Compound, Symmetry, Case, Theory, Remark, Result, measured
In₇GaTe₈, C2, "Gaᵢ (q = 0), 32-atom supercell, referenced to the pure elements", DFT-PBEsol, doubtful, formation energy 1.36 eV, -
BaCaPt, P4/nmm, -, r2SCAN+SOC, doubtful, density of states within about 0.2 eV of the Fermi level 0.494 states/eV per atom, -
SrInN, -, "(100) film, about 10 Å thick (on the ordered crystal's own axes), with Li for the outermost In", rev-vdW-DF2, -, density of states within about 0.2 eV of the Fermi level 0.635 states/eV per atom, -
MgZrTiO₅, C2/m, -, DFT-PBEsol, doubtful, hole mass (harmonic mean over directions) 1.694 m_e, -
Ti₉AlGa₅, Cm, -, DFT-PBEsol, -, density of states within about 0.4 eV of the Fermi level 0.916 states/eV per atom; spin polarisation near the Fermi level -1.93 %; largest spin moment on one atom 0.346 μB; energy of mixing from Ti3Al2 and Ti3Ga2 in the R-3m structure -0.369 meV/atom, -
CoCu₂Al, C2/m, -, BEEF-vdW, -, density of states within about 0.2 eV of the Fermi level 0.536 states/eV per atom; mean Fermi velocity 3.967 10⁵ m/s; spin polarisation near the Fermi level -24.65 %; largest spin moment on one atom 0.678 μB, -
(0001)-oriented D019 MoCo₃ surface, -, 4.0 Å slab, WC, -, magnetic moment 0.50 μB/atom, -
HPb₂PF₁₀, P1̄, "O_F (site 3 of 5), doped with 5% oxygen", r2SCAN+rVV10, -, net spin moment of the cell 1 μB; largest spin moment on one atom 0.934 μB, -
La₃CSb, Pm3̄m, "Y_La, 1/24 substitution", DFT (r2SCAN), -, density of states within about 0.4 eV of the Fermi level 0.673 states/eV per atom, -
Ba₃ScHf₂O₉, P3̄m1, "Vac_O (q = 0) (next to 1 Hf and 1 Sc), simulation box of 30 atoms", DFT-PBEsol, -, density of states within about 0.4 eV of the Fermi level 0.000 states/eV per atom, -
Ba₃SiO, Imma, "Vac_Si (q = 0), simulation box of 30 atoms", DFT (r2SCAN), -, mean outward shift of the defect site's first shell of neighbours -0.157 Å; largest shift of a host atom 0.253 Å, -
L12 AgCu3, Pm-3m, "(111) surface, 4.3 Å film", hybrid DFT (HSE06), doubtful: it includes the strain energy of another functional's geometry, surface energy 1.07 J/m2, -
Zr2InN, P63/mmc, -, SCAN+rVV10, -, density of states within about 0.4 eV of the Fermi level 0.389 states/eV per atom, -
Y₆In₂NO, Fm3̄m, -, DFT (LDA), -, density of states within about 0.4 eV of the Fermi level 0.468 states/eV per atom, -
Ti₂FeCoSb₂, R3m, -, PBEsol+DMFT, -, largest lasting moment of a d shell in the paramagnet 0.781 μB; largest instantaneous moment of a d shell 1.792 μB; mass enhancement of the quasiparticles 1.589, -
(100)-oriented scheelite-type CsTcO₄ surface, -, 9.0 Å slab, AM05, doubtful: it includes the strain energy of another functional's geometry, surface energy 0.21 J/m2, -
TaRuRhGe, -, "(100)-oriented slab, ~8 Å thick, outermost Rh replaced by Co", DFT (r2SCAN), -, work function 4.56 eV, -
Mg₂Pb₂S₃Se, Pm, "Cl_S (site 3 of 3), 1/12 substitution", DFT (r2SCAN), -, substitution energy 0.32 eV, -
Heusler MnCo₂Si, -, -, OFR2, "doubtful: the average over energy may be far from the value at the Fermi level itself, and can even change the other way", spin polarisation near the Fermi level 95.49 %, -
Ta₂Nb₂C₃, R3̄m, -, optB88-vdW, doubtful: it includes the strain energy of another functional's geometry, formation energy -0.65 eV/atom, -
InI₂, -, "(001)-oriented slab, ~11 Å thick, outermost I replaced by Cl", hybrid DFT (HSE06), -, calculated smallest direct gap 2.767 eV, -
Cs₂PdTeSe, Pmc2₁, -, DFT (r2SCAN), -, formation energy -1.01 eV/atom, -
(110)-oriented Sc₃Ru₂Al surface, P4/mmm, 4.6 Å slab, DFT-PBEsol, -, work function 4.04 eV, -
(100)-oriented theta-Al₂O₃ surface, -, 22.9 Å slab, DFT-PBEsol, -, calculated smallest direct gap 4.575 eV, "bulk Al2O3 (hR10, R-3c): band gap 8.7 eV (ceramic, >99% purity)"
NbPt, -, "(100)-oriented slab, ~9 Å thick, outermost Nb replaced by Ti", hybrid DFT (HSE06), -, density of states within about 0.2 eV of the Fermi level 0.818 states/eV per atom, -
Y₃Ag₃Al₇Ge, P1̄, intermediate pair, r2SCAN+SOC, doubtful: it includes the strain energy of another functional's geometry, interaction energy of the pair (negative for attraction) -0.049 eV, -
Ti₃Se₄, P6₃/m, "Ga_Ti, doped with 16.7% gallium", DFT (r2SCAN), -, lattice constant c 3.626 Å; mean distance from the doped site to its 6 nearest neighbours 2.777 Å; change in volume per atom 8.452 %, -
K₂NaAlP₂, Ibam, "Cs_K, 1/8 substitution", DFT (r2SCAN), -, lattice constant a 6.636 Å; lattice constant b 14.81 Å; lattice constant c 6.295 Å; mean distance from the doped site to its 14 nearest neighbours 3.683 Å; change in volume per atom 2.387 %, -
Pb₇S₄Se₃, Cm, "Sb_Pb (site 7 of 7), 1/21 substitution", hybrid DFT (HSE06), doubtful: it includes the strain energy of another functional's geometry, substitution energy 1.58 eV, -
(101̄1)-oriented WRh₃ surface, P6₃/mmc, 6.4 Å slab, r2SCAN+SOC, -, density of states within about 0.2 eV of the Fermi level 1.122 states/eV per atom, -
rock-salt ZnO, Fm-3m, "neutral O vacancy, 32-atom cell", DFT-PBEsol, -, calculated widest gap near the Fermi level 1.331 eV; calculated gap between filled and empty levels 1.331 eV, "undoped ZnO (hexagonal): band gap 3.44 eV (direct, at low temperature)"
Au5Cu2, C2/c, -, DFT-PBEsol, -, volume 15.5 Å³/atom, -